DFT results

formula  symmetry  case  observed  functional  remark  result
Pt7Cu  Fm-3m  Au substituting for Pt (next to 12 Pt), 1 in 28  -  r²SCAN+rVV10  -  N(E) within ~0.4 eV of E_F 1.076 states/eV per atom
Pd3Ta  P2_1/m, #11  -  -  HISS  -  N(E) within ~0.4 eV of E_F 0.312 states/eV per atom
R-phase FeBiO3  -  -  ordered moment 3.7 μB (perovskite, for Fe, neutron diffraction)  rMS-RPBEl  -  largest local spin magnetic moment μ_spin 3.898 Bohr magnetons
SbTeCl  P3m1  sheet, 2 layers  -  HSE06+D3(BJ)  -  computed E_g 0.95 eV
CuMgNaF6  P312, #149  neutral F vacancy defect (Vac_F), pure-element reservoirs, 27-atom supercell  -  r²SCAN  -  energy of formation 2.58 eV
rock-salt SnSe  Fm-3m, #225  (110) surface plane, slab thickness = 14.7 Å  SnSe (Pnma): work function 3.9 eV  HSE06  doubtful  vacuum work function 4.27 eV
AlCoHf  P31m, #157  neutral Hf antisite on the Co site (Hf_Co) (9-fold site), 27-atom supercell  -  r²SCAN+rVV10  -  N(E) within ~0.4 eV of E_F 0.607 states/eV per atom
Rh2B  Pnnm, #58  -  -  HSE06  doubtful: it includes the strain energy of another functional's geometry  E_f -0.38 eV/atom
SnHgNa2Se4  I-4, #82  (100) surface plane, slab thickness = 13.5 Å  -  AM05  -  electron affinity χ 3.92 eV
B2CS  I-42d, #122  Ga-for-B substitution (Ga_B), site fraction 1/32  -  PBEsol  doubtful: the cell isn't fully relaxed  computed widest band gap in the vicinity of the Fermi level 1.091 eV; computed energy gap between occupied and unoccupied states 1.091 eV
Pt3TaMg2  P4/mmm, #123  (101) surface plane, slab thickness = 11.1 Å  -  PBEsol  -  N(E) within ~0.2 eV of E_F 0.455 states/eV per atom
PdEuP  P6_3/mmc, #194  (11-20) surface plane, slab thickness = 6.2 Å  -  PBEsol  doubtful  N(E) within ~0.2 eV of E_F 2.119 states/eV per atom
GaInScN3  C2, #5  -  -  r²SCAN  -  unit-cell parameter a 5.466 Å; b lattice parameter 9.595 Å; c-axis length 5.413 Å
Bi2InTe4  R-3m, #166  isolated sheet, thickness 1 layer  -  HSE06+D3(BJ)  -  computed E_g 0.00 eV
ScLa3As4Te4  Pm, #6  -  -  MACE-MPA-0 (machine-learned potential)  -  bulk modulus K 56 GPa
HfTeHI  R3m, #160  isolated sheet, thickness 1 layer  -  LDA  -  reciprocal of the direction-averaged inverse hole effective mass 0.824 m0